When Mn5Ge3 (10-12) in P63/mcm (top layer Ge, then Mn) is calculated with r2SCAN, the surface formation energy is 1.15 J/m2.

We ran r2SCAN on PdSrF4 (112) in I4/mcm (top layer F, then 2 F) and found that its surface formation energy is 0.70 J/m2.

When KNOF2 (100) in Pnma (top layer N, then O) is calculated with r2SCAN, the surface formation energy is 0.21 J/m2.

We ran r2SCAN on Sc5O7 (101) in C2/m (top layer O, then O and O) and found that its surface formation energy is 1.28 J/m2.

We ran r2SCAN on FeTi2P3O12 (01-12) in R-3c (top layer half a layer of O, then half a layer of Fe, half a layer of O and 2 O) and found that its surface formation energy is 0.67 J/m2.

We ran r2SCAN on the (100) surface of B2 RuGa in Pm-3m (ending in half a plane of Ga over Ru) and found that its surface formation energy is 2.42 J/m2.

When TaHfN (001) in P4/nmm (top layer N, then Hf) is calculated with r2SCAN, the surface formation energy is 1.89 J/m2.

We ran r2SCAN on the (100) surface of CaIr2ZnSi in P4/nmm (ending in CaIr2ZnSi over CaIr2ZnSi) and found that its surface formation energy is 1.70 J/m2.

We ran r2SCAN on ZnRu6Si5 (100) in Immm (top layer ZnRu6Si5, then ZnRu6Si5) and found that its surface formation energy is 1.96 J/m2.

When Ni2EuP4 (010) in Fddd (top layer 2 P, then EuNi2) is calculated with r2SCAN, the surface formation energy is 1.11 J/m2.

We ran r2SCAN+U on CoLaB3O7 (221) in Cmme (top layer 2 O, then B) and found that its surface formation energy is 0.96 J/m2.

When Bi2SnZn (110) in I-42d (top layer Bi, then ZnSn) is calculated with r2SCAN+rVV10, the surface formation energy is 0.52 J/m2.